DFT results

We ran r2SCAN+U on Ca2CoSbO6 (space group P21/c, #14) and found that its rms displacement along one axis at 298 K (Ca) is 0.081 Å, its rms displacement along one axis at 298 K (Co) is 0.063 Å, its rms displacement along one axis at 298 K (Sb) is 0.054 Å and its rms displacement along one axis at 298 K (O) is 0.080 Å. When Ag2CuAsS4 (space group I-4, #82) is calculated with r2SCAN, the mean phonon frequency (Ag) is 66 cm-1, the mean phonon frequency (Cu) is 115 cm-1, the mean phonon frequency (As) is 203 cm-1 and the mean phonon frequency (S) is 242 cm-1.